Task: estimate the DFT-HSE06 result for Mg on Ga's site next to Mg on Ga's site in wurtzite GaN (P63mc) (in its lowest form at each charge) (remark: the pair may not be bound; not checked against measurements).
Answer: lowest principal value of the elastic dipole (positive if it expands the crystal) (charge -2, Fermi level at the valence band top) 7.5 eV, middle principal value of the elastic dipole (positive if it expands the crystal) (charge -2, Fermi level at the valence band top) 7.7 eV and highest principal value of the elastic dipole (positive if it expands the crystal) (charge -2, Fermi level at the valence band top) 9.5 eV

Task: estimate the DD-r2SCAN result for Ca on Al's site next to Ca on Al's site in α-Al2O3 (R-3c) (in its lowest form at each charge) (remark: the pair may not be bound; not checked against measurements).
Answer: lowest principal value of the elastic dipole (positive if it expands the crystal) (charge -2, Fermi level at the valence band top) 19.9 eV, middle principal value of the elastic dipole (positive if it expands the crystal) (charge -2, Fermi level at the valence band top) 54.4 eV and highest principal value of the elastic dipole (positive if it expands the crystal) (charge -2, Fermi level at the valence band top) 58.0 eV

Task: estimate the DFT-HSE06 result for the Ga_{P} defect in 3C-GaP (lowest-energy structure taken separately for each charge) (remark: the spin is unsure; not checked against measurements).
Answer: lowest principal value of the elastic dipole (positive if it expands the crystal) (charge 0) 2.6 eV, middle principal value of the elastic dipole (positive if it expands the crystal) (charge 0) 3.5 eV and highest principal value of the elastic dipole (positive if it expands the crystal) (charge 0) 8.8 eV

Task: estimate the DD-r2SCAN result for Al on Ge's site next to S on Ge's site in diamond-cubic Ge (Fd-3m) (in its lowest form at each charge).
Answer: lowest principal value of the elastic dipole (positive if it expands the crystal) (charge -1, Fermi level at the valence band top) -3.6 eV, middle principal value of the elastic dipole (positive if it expands the crystal) (charge -1, Fermi level at the valence band top) -1.9 eV and highest principal value of the elastic dipole (positive if it expands the crystal) (charge -1, Fermi level at the valence band top) 10.7 eV

Q: What does DFT-r2SCAN give for Y_{Hf}-N_{O} in o-HfO2 (Pca21) (lowest-energy structure taken separately for each charge) (remark: not checked against measurements)?
A: The lowest principal value of the elastic dipole (positive if it expands the crystal) (charge +2, Fermi level at the valence band top) is 10.5 eV, the middle principal value of the elastic dipole (positive if it expands the crystal) (charge +2, Fermi level at the valence band top) is 19.3 eV and the highest principal value of the elastic dipole (positive if it expands the crystal) (charge +2, Fermi level at the valence band top) is 21.6 eV.

Q: What does DD-r2SCAN give for H_{i}-Y_{Zr} in ZrHfO4 (Pc) (ordered alloy, lowest-energy configuration for each charge state) (remark: not checked against measurements)?
A: The lowest principal value of the elastic dipole (positive if it expands the crystal) (charge -2, Fermi level at the valence band top) is 4.7 eV, the middle principal value of the elastic dipole (positive if it expands the crystal) (charge -2, Fermi level at the valence band top) is 11.7 eV and the highest principal value of the elastic dipole (positive if it expands the crystal) (charge -2, Fermi level at the valence band top) is 23.4 eV.

Q: What does DFT-r2SCAN give for H_{i}-Zn_{Ga} in zincblende GaAs (lowest-energy structure taken separately for each charge)?
A: The lowest principal value of the elastic dipole (positive if it expands the crystal) (charge 0) is 3.7 eV, the middle principal value of the elastic dipole (positive if it expands the crystal) (charge 0) is 3.7 eV and the highest principal value of the elastic dipole (positive if it expands the crystal) (charge 0) is 5.5 eV.

Task: estimate the DFT-PBEsol result for the Br_{i} defect in rhombohedral AlLaO3 (R-3c) (in the lowest-energy configuration along its migration path) (remark: rough, as the host's stress is far from linear; a rival form or path lies close; depends on the cell's size; not checked against measurements).
Answer: lowest principal value of the elastic dipole (positive if it expands the crystal) (charge +1, Fermi level at the valence band top) 30.3 eV, middle principal value of the elastic dipole (positive if it expands the crystal) (charge +1, Fermi level at the valence band top) 37.8 eV and highest principal value of the elastic dipole (positive if it expands the crystal) (charge +1, Fermi level at the valence band top) 51.6 eV

Q: What does DD-r2SCAN give for S_{Si}-Pt_{Si} in c-Si (lowest-energy structure taken separately for each charge) (remark: the spin is unsure)?
A: The lowest principal value of the elastic dipole (positive if it expands the crystal) (charge 0) is -5.8 eV, the middle principal value of the elastic dipole (positive if it expands the crystal) (charge 0) is -5.8 eV and the highest principal value of the elastic dipole (positive if it expands the crystal) (charge 0) is 3.2 eV.

Task: estimate the DFT-r2SCAN result for Li_{i}-N_{O} in α-quartz SiO2 (P3221) (lowest-energy structure taken separately for each charge) (remark: not checked against measurements).
Answer: lowest principal value of the elastic dipole (positive if it expands the crystal) (charge 0) 0.7 eV, middle principal value of the elastic dipole (positive if it expands the crystal) (charge 0) 2.1 eV and highest principal value of the elastic dipole (positive if it expands the crystal) (charge 0) 5.2 eV

Task: estimate the DD-r2SCAN result for Ta_{Zr}-Sc_{Zr} in baddeleyite (ZrO2) (lowest-energy structure taken separately for each charge) (remark: the supercell may bias an open shell's anisotropy; not checked against measurements).
Answer: lowest principal value of the elastic dipole (positive if it expands the crystal) (charge +1, Fermi level at the valence band top) -11.1 eV, middle principal value of the elastic dipole (positive if it expands the crystal) (charge +1, Fermi level at the valence band top) -6.3 eV and highest principal value of the elastic dipole (positive if it expands the crystal) (charge +1, Fermi level at the valence band top) -3.8 eV

Task: estimate the DFT-r2SCAN result for Ti_{Mg}-F_{O} in periclase (MgO) (lowest-energy structure taken separately for each charge) (remark: the supercell may bias an open shell's anisotropy; not checked against measurements).
Answer: lowest principal value of the elastic dipole (positive if it expands the crystal) (charge 0) 4.2 eV, middle principal value of the elastic dipole (positive if it expands the crystal) (charge 0) 8.7 eV and highest principal value of the elastic dipole (positive if it expands the crystal) (charge 0) 13.4 eV

Q: What does DFT-r2SCAN give for S on C's site next to a vacancy of Si in 4H-SiC (P63mc) (in its lowest form at each charge) (remark: the spin is unsure; not checked against measurements)?
A: The lowest principal value of the elastic dipole (positive if it expands the crystal) (charge 0) is 8.9 eV, the middle principal value of the elastic dipole (positive if it expands the crystal) (charge 0) is 12.0 eV and the highest principal value of the elastic dipole (positive if it expands the crystal) (charge 0) is 12.0 eV.

Task: estimate the DFT-HSE06 result for Ca_{Y}-Ca_{Y} in bixbyite Y2O3 (lowest-energy structure taken separately for each charge) (remark: the pair may not be bound; not checked against measurements).
Answer: lowest principal value of the elastic dipole (positive if it expands the crystal) (charge -2, Fermi level at the valence band top) 6.4 eV, middle principal value of the elastic dipole (positive if it expands the crystal) (charge -2, Fermi level at the valence band top) 6.6 eV and highest principal value of the elastic dipole (positive if it expands the crystal) (charge -2, Fermi level at the valence band top) 7.6 eV

Task: estimate the DFT-r2SCAN result for Zn_{Ga}-Zn_{Ga} in β-Ga2O3 (lowest-energy structure taken separately for each charge) (remark: not checked against measurements).
Answer: lowest principal value of the elastic dipole (positive if it expands the crystal) (charge 0) 2.8 eV, middle principal value of the elastic dipole (positive if it expands the crystal) (charge 0) 7.5 eV and highest principal value of the elastic dipole (positive if it expands the crystal) (charge 0) 14.8 eV

Q: What does DFT-PBEsol give for S on Pt's site in Pt (Fm-3m) (remark: this method missed its lab check)?
A: The lowest principal value of the elastic dipole (positive if it expands the crystal) is 3.1 eV, the middle principal value of the elastic dipole (positive if it expands the crystal) is 3.7 eV and the highest principal value of the elastic dipole (positive if it expands the crystal) is 3.7 eV.